Simulation summary

Crystal	Space group	System	Method	Remark	Result
ZnMgO2	Pmc21	Si(O), ordered alloy, 2a site coordinated by 2 Mg and 2 Zn at an average distance of 1.98 Å	r2SCAN with HSE06 band edges	an unsure finite-size correction; the host's gap may be too narrow	transition level above valence band (+6/+4) 1.07 eV; transition level below conduction band (+6/+4) 2.80 eV
bixbyite indium oxide	Ia-3	(Ti(In)–V(In)) defect complex, at In sites with 6 O neighbors (average 2.18 Å) and 6 O neighbors (average 2.19 Å), spin moment 1 μB in the -1 charge state and 0 μB in the -2 charge state, with the -1 charge state in a metastable structure	DD-r2SCAN	one charge is never the lowest (negative U)	transition level above valence band (-1/-2) 2.04 eV; transition level below conduction band (-1/-2) 1.48 eV
zinc-blende GaP	F-43m	P on Ga's site, net spin 1 μB at charge +1 and 0 μB at charge 0	r2SCAN	this method missed its lab check	transition level above valence band (+1/0) 1.01 eV; transition level below conduction band (+1/0) 0.83 eV
an extra Au atom in organosilicate glass (SiCOH) with one methyl group to each Si	-	mean over cells' lowest sites	PBEsol on r2SCAN geometries	not checked against measurements; the glass is a bond-switching model; inside a band	transition level above valence band (+2/+1) -0.83 eV
4H-SiC	P63mc	As on Si's site next to Be on Si's site, in its lowest form at each charge	HSE06	its two charges lie on unlike sites or axes; not checked against measurements	transition level above valence band (0/-1) 0.78 eV; pressure coefficient of the transition level's height above the valence band (0/-1) -4 meV/GPa; pressure coefficient of the transition level's depth below the conduction band (0/-1) 6 meV/GPa
O interstitial in amorphous In-Ga-Zn-O (In:Ga:Zn = 2:1:2)	-	at a site where it rests at charge 0 as a peroxide ion, with O bonded to Zn at 1.99 Å, Zn at 2.05 Å, and O bonded to Ga at 2.10 Å, In at 2.24 Å, Zn at 2.25 Å	r2SCAN	a learned potential made the glass; not checked against measurements, and a related check on crystals missed; one site in one model	transition level above valence band (0/-2) 0.46 eV
trigonal yttrium oxyfluoride	-	Se(O)	r2SCAN with HSE06 band edges	the carriers may be the host's own; a charge may not be stable; the host's gap may be too narrow; the carriers probably lie mostly on the host's atoms	transition level above valence band (0/-1) 5.90 eV; transition level below conduction band (0/-1) 0.74 eV; transition level above valence band (-1/-2) 6.10 eV; transition level below conduction band (-1/-2) 0.54 eV
Al2SbAs	P-4m2	Na on Al's site, an ordered alloy	DD-RSH-CAM	spin-orbit coupling matters here, and is left out; may be too deep	transition level above valence band (0/-1) 0.34 eV; transition level below conduction band (0/-1) 1.08 eV; transition level above valence band (-1/-2) 0.92 eV; transition level below conduction band (-1/-2) 0.50 eV
Ga7AlAs8	F-43m	interstitial Mo, an ordered alloy	HSE06	a lower state may be missing; spin-orbit coupling matters here, and is left out; less sure for a partly filled d or f shell; this method missed its lab check	transition level above valence band (+2/+1) 0.36 eV; transition level below conduction band (+2/+1) 1.13 eV; transition level above valence band (+1/0) 0.85 eV; transition level below conduction band (+1/0) 0.63 eV
AlIn3As4	P-43m	Au(Al), atomically ordered alloy	DD-RSH-CAM	spin-orbit coupling matters here, and is left out; may be too deep; less sure for a partly filled d or f shell	transition level above valence band (-1/-2) 0.81 eV; transition level below conduction band (-1/-2) 0.35 eV
silicon-I	-	(Au(Si)–Se(Si)) defect complex, M_tot = 2 μ_B at q = +1, M_tot = 1 μ_B at q = 0	HISS	the spin is unsure; this method missed its lab check	transition level above valence band (+1/0) 0.68 eV; transition level below conduction band (+1/0) 0.74 eV
tetragonal magnesium fluoride	-	Se(F)	HSE06	the carriers may be the host's own; a charge may not be stable; the host's gap may be too narrow; not checked against measurements	transition level above valence band (+4/+3) 0.98 eV; transition level below conduction band (+4/+3) 8.49 eV
free-standing hexagonal BN monolayer with one N atom replaced by Ag	-	-	HSE06	such values missed their lab check	transition level above valence band (+2/+1) -0.65 eV; transition level relative to the vacuum level (+2/+1) -7.22 eV; transition level above valence band (+1/0) 1.37 eV; transition level relative to the vacuum level (+1/0) -5.20 eV
PbZrO3 (lead zirconate)	Pbam	Au(i)	HSE06	a lower state may be missing; spin-orbit coupling matters here, and is left out; the carriers may be the host's own; less sure for a partly filled d or f shell; the host's gap is unsure; this method missed its lab check	transition level above valence band (+3/+1) 1.21 eV; transition level below conduction band (+3/+1) 2.72 eV; transition level above valence band (+1/-1) 2.83 eV; transition level below conduction band (+1/-1) 1.09 eV
ferroelectric orthorhombic hafnium oxide	-	In(Hf), M_tot = 1 μ_B at q = 0, M_tot = 0 μ_B at q = -1	HSE06	the same atoms are lower as another defect; the host itself traps this carrier about as well	transition level above valence band (0/-1) 0.62 eV; transition level below conduction band (0/-1) 5.47 eV
MgAl2O4 spinel	Fd-3m	interstitial Mn	r2SCAN with HSE06 band edges	a lower state may be missing; less sure for a partly filled d or f shell; an unsure finite-size correction; the host's gap may be too narrow	transition level above valence band (+4/+3) 1.39 eV; transition level below conduction band (+4/+3) 5.79 eV; transition level above valence band (+3/+2) 2.28 eV; transition level below conduction band (+3/+2) 4.90 eV